{"formula": "Hf6PtAl2", "sg": "P-62m", "xc": "r²SCAN", "electronic density of states near the Fermi level (within about 0.4 eV) [states/eV per atom]": 0.764}
{"formula": "Al₇Ag₅", "sg": "Pm, monoclinic", "xc": "GGA-PBEsol", "electronic density of states near the Fermi level (within about 0.4 eV) [states/eV per atom]": 0.273}
{"formula": "RhIr₆V", "sg": "P4/mmm, tetragonal", "xc": "MS0", "electronic density of states near the Fermi level (within about 0.4 eV) [states/eV per atom]": 0.878}
{"formula": "GaFe₂CrC", "sg": "P4/mmm, tetragonal", "xc": "r²SCAN+rVV10", "electronic density of states near the Fermi level (within about 0.4 eV) [states/eV per atom]": 0.670, "spin polarisation near the Fermi level [%]": -30.33, "largest atomic spin magnetic moment [μ_B]": 2.198}
{"formula": "Au3Ag2", "sg": "I4/mmm", "xc": "r²SCAN", "electronic density of states near the Fermi level (within about 0.4 eV) [states/eV per atom]": 0.238}
{"formula": "HfFeCo4", "sg": "F-43m", "case": "Au substituting for Co, 1 in 16", "xc": "HSE", "remark": "doubtful: the cells may be in different spin or electronic states, so their differences needn't come from the stated change", "electronic density of states near the Fermi level (within about 0.4 eV) [states/eV per atom]": 0.359, "spin polarisation near the Fermi level [%]": -2.48, "total spin moment per cell [μ_B]": 38.88}
{"formula": "Nb3S4", "sg": "P63/m", "xc": "HSE", "electronic density of states near the Fermi level (within about 0.4 eV) [states/eV per atom]": 0.310}
{"formula": "AlNi₂Ti", "sg": "P6₃/mmc, hexagonal", "xc": "r²SCAN+rVV10", "electronic density of states near the Fermi level (within about 0.4 eV) [states/eV per atom]": 0.631}
{"formula": "SnCu₃", "sg": "I4/mmm, tetragonal", "case": "substitutional gold on the copper site (site 2 of 2), 1 in 24", "xc": "HSE03", "electronic density of states near the Fermi level (within about 0.4 eV) [states/eV per atom]": 0.228}
{"formula": "CoRuMoTi₃", "sg": "P4mm, tetragonal", "case": "neutral antisite cobalt on the ruthenium sublattice, 24-atom cell", "xc": "rMS-RPBEl", "electronic density of states near the Fermi level (within about 0.4 eV) [states/eV per atom]": 0.781}
{"formula": "In₃Se₂S₂", "sg": "R3m, rhombohedral", "case": "substitutional nitrogen on the sulfur site (site 1 of 2), 1 in 8", "xc": "GGA-PBEsol", "electronic density of states near the Fermi level (within about 0.4 eV) [states/eV per atom]": 0.253}
{"formula": "Al₂Cu₃Pt₂", "sg": "R3m, rhombohedral", "case": "neutral vacancy on the aluminum sublattice (next to 6 Al and 6 Cu), 28-atom cell", "xc": "r²SCAN", "electronic density of states near the Fermi level (within about 0.4 eV) [states/eV per atom]": 0.391}
{"formula": "Ga₂PdCa₅", "sg": "Fmmm, orthorhombic", "case": "substitutional cadmium on the gallium site, 1 in 8", "xc": "HSE", "remark": "doubtful: it relaxed to a cell whose proportions differ from the given one's by over 8%", "electronic density of states near the Fermi level (within about 0.4 eV) [states/eV per atom]": 0.601}
{"formula": "RhNb", "sg": "P4/mmm, tetragonal", "xc": "GGA-PBEsol", "electronic density of states near the Fermi level (within about 0.4 eV) [states/eV per atom]": 0.838}
{"formula": "InAuPdLa", "sg": "R3m, rhombohedral", "case": "substitutional cadmium on the gold site, 1 in 8", "xc": "GGA-PBEsol", "electronic density of states near the Fermi level (within about 0.4 eV) [states/eV per atom]": 0.549}
{"formula": "Rh₂HgPdO₆", "sg": "Cmmm, orthorhombic", "case": "substitutional fluorine on the oxygen site (2-fold site), 1 in 18", "xc": "rMS-RPBEl", "electronic density of states near the Fermi level (within about 0.4 eV) [states/eV per atom]": 0.577}
{"formula": "Hf3Cu4Si4", "sg": "C2/m", "xc": "r²SCAN+D3(BJ)+SOC", "electronic density of states near the Fermi level (within about 0.4 eV) [states/eV per atom]": 0.369}
{"formula": "NbHf₃S₈", "sg": "P3̄m1, trigonal", "case": "substitutional bromine on the sulfur site (site 3 of 4), 1 in 24", "xc": "vdW-DF3-opt2", "electronic density of states near the Fermi level (within about 0.4 eV) [states/eV per atom]": 0.327}
{"formula": "Pd₂BaPSb", "sg": "Fmmm, orthorhombic", "case": "substitutional selenium on the phosphorus site, 1 in 6", "xc": "r²SCAN", "electronic density of states near the Fermi level (within about 0.4 eV) [states/eV per atom]": 0.390}
{"formula": "CaNi2Ga2", "sg": "Fmmm", "xc": "GGA-PBEsol", "electronic density of states near the Fermi level (within about 0.4 eV) [states/eV per atom]": 0.591}
{"formula": "Al₉Pt₃Ir₃W₂Mo₇", "sg": "P1, triclinic", "xc": "GGA-PBEsol", "electronic density of states near the Fermi level (within about 0.4 eV) [states/eV per atom]": 0.769, "energy relative to the composition-weighted average of Mo₃IrPtAl₃ and W₃IrPtAl₃ in their P3 forms [meV atom⁻¹]": 0.081}
{"formula": "PtIr₃Zr₂Si₄", "sg": "P4̄m2, tetragonal", "case": "neutral zirconium self-interstitial, 30-atom cell", "xc": "vdW-DF2", "electronic density of states near the Fermi level (within about 0.4 eV) [states/eV per atom]": 0.423}
{"formula": "Mo₂WTaS₈", "sg": "Pm, monoclinic", "case": "neutral antisite molybdenum on the sulfur sublattice (site 5 of 8), 24-atom cell", "xc": "GFN1-xTB (tight binding)", "remark": "doubtful: it relaxed to a cell whose proportions differ from the given one's by over 8%", "electronic density of states near the Fermi level (within about 0.4 eV) [states/eV per atom]": 0.424}
{"formula": "RuTaK₂O₆", "sg": "Fm3̄m, cubic", "case": "substitutional titanium on the tantalum site, 1 in 4", "xc": "TM", "remark": "not the ground state; doubtful", "electronic density of states near the Fermi level (within about 0.4 eV) [states/eV per atom]": 0.370, "spin polarisation near the Fermi level [%]": 29.28, "total spin moment per cell [μ_B]": 6.112, "largest atomic spin magnetic moment [μ_B]": 1.000}